| Compound | Space group | Case | Functional | Remark | Result |
|---|---|---|---|---|---|
| HZO | Pc, no. 7 | Y-on-Zr substitution next to a C-on-O substitution, polar orthorhombic phase, Hf and Zr in alternate (001) planes, charge +1, on the O site with 2 Zr at 2.04 to 2.16 Å and 1 Hf at 2.13 Å | r2SCAN meta-GGA | - | O Bader charge (one atom, 3.8 Å from the defect center) -1.34 e; O Bader charge (one atom, 4.4 Å from the defect center) -1.34 e; O Bader charge (one atom, 4.9 Å from the defect center) -1.32 e |
| rhombohedral lanthanum aluminate | R-3c, no. 167 | N-on-O substitution next to a N-on-O substitution, charge +2, C1 symmetry, atom: the other of the defect's two N, with 1 N, 1 Al and 2 La as neighbours | r2SCAN meta-GGA | - | single-atom spring constant k_max along the stiffest direction with all other atoms clamped 50.5 eV/Å²; intermediate principal value of the onsite force-constant tensor Φii (all other atoms clamped) 15.9 eV/Å²; lowest eigenvalue of the single-atom Hessian (all other atoms frozen) 12.4 eV/Å² |
| aqueous Ge-Si scission with F⁻ as the etching species (GeH2(SiH3)-SiH3 cluster for SiGe) | - | 6 further explicit waters, etchant at 1 mol/L, an alternative to the lowest path found, direct path with no adduct | r2SCAN-D4/SMD//B3LYP-D4 | this method missed its lab check; rough, as a constrained structure stands in for a saddle; ωB97M-V's barriers for Ge and SiGe are far above those from measured etch rates | Gibbs free energy barrier at 25 °C (largest rise from the reactants or any preceding minimum) 169.2 kJ/mol |
| amorphous In-Ga oxide (In:Ga = 1:2) | - | Ga atom (bonded to 5 O; 3.68 Å from the defect) at an O vacancy holding one H (charge +1; as H on metal; the missing O was bonded to 1 In and 2 Ga; nearest metals Ga at 1.9 Å, In at 2.3 Å, Ga at 2.5 Å, Ga at 2.8 Å and Ga at 3.5 Å) | r2SCAN meta-GGA | such values missed their lab check; a learned potential made the glass; the sign means little, as η is near 1 | ⁷¹Ga quadrupole coupling constant (C_Q) -22.7 MHz; EFG tensor asymmetry 0.96 |
| interstitial C near the interface of SiO2 on the polar faces of 4H-SiC | - | 2.1 Å into the amorphous SiO2 from interface 1, the Si face, (0001), of 4H-SiC against SiO2, bonded to 1 O at charge +2, bonded to 1 H + 1 O + 1 Si at charge -1 | HSE06 hybrid DFT | one site in one model; one charge is only metastable; the defect moves or rebonds away from this site; this method missed its lab check | ε(0/-1) − E_VBM, 4H-SiC 3.72 eV; EC − E(0/-1) for 4H-SiC -0.59 eV; Fermi level above the amorphous SiO2 VBM at which charge states 0 and -1 have equal formation energy 5.99 eV; conduction band minimum of amorphous SiO2 minus the (0/-1) charge transition level 1.48 eV |
| N on Si's site near the interface of pseudomorphic Si0.75Ge0.25 on Si(001) | - | 0.3 Å into the Si0.75Ge0.25 from interface 1 | r2SCAN meta-GGA | one site in one model; one charge is only metastable; the same calculation in HSE06 missed its lab check | Fermi level position above the Si0.75Ge0.25 VBM where the stable charge state changes between +1 and 0 -0.18 eV |
| molybdenite (molybdenum disulfide) | P63/mmc, no. 194 | Br-on-S substitution | HSE06 hybrid DFT | this method missed its lab check | (+1/0) CTL below the CBM 0.48 eV |
| amorphous Ga-Zn mixed oxide with a molar Ga-to-Zn ratio of 5:1 | - | Ga atom (bonded to 4 O; 2.50 Å from the defect) at an O vacancy (charge +2; the missing O was bonded to 2 Ga and 1 Zn; nearest metals Ga at 1.8 Å, Zn at 2.4 Å, Ga at 2.5 Å, Ga at 3.2 Å and Ga at 3.5 Å) | r2SCAN meta-GGA | such values missed their lab check; a learned potential made the glass | ⁷¹Ga quadrupole coupling constant (C_Q) -22.1 MHz; EFG tensor asymmetry 0.14 |